DFT results

compound  space group  theory  net magnetization [Bohr magnetons per atom]
calcium cadmium oxide Ca4CdO5  R-3m, rhombohedral  r²SCAN+rVV10  0.00
Cd7Zn24GeSiTe31  R3m, rhombohedral  r2SCAN  0.00
Sc2Rh3Ga9 intermetallic  C2/c, monoclinic  r2SCAN  0.00
barium tungsten oxide Ba4WO7  P2_1/c, monoclinic  HSE06  0.00